| crystal | symmetry | system | functional | remark | result |
|---|---|---|---|---|---|
| HgSb₂Te₂Cl₂ | #12 | - | PBEsol | - | mean electron mass 0.11 electron masses |
| AlCuBaSi₂ | #119 | uniaxially strained by +1.6% along [001], zero transverse strain | r²SCAN | without LO-TO splitting | top optical phonon 336 cm⁻¹ |
| La₂BCl | #166 | - | HSE03+SOC | - | calculated band gap 0.00 eV |
| ordered Hf₀.₅Zr₀.₅PtGa₂ | #38 | - | PBEsol | - | density of states within about 0.4 eV of the Fermi level 0.391 states/eV per atom; shear modulus (Hill average) 63.27 GPa; Young's modulus (Hill average) 167.7 GPa; highest zone-centre vibration of the computed cell 251.3 cm⁻¹; energy of mixing from ZrPtGa2 and HfPtGa2 in the Cmcm structure -0.634 meV/atom; Poisson's ratio (Hill average) 0.325 |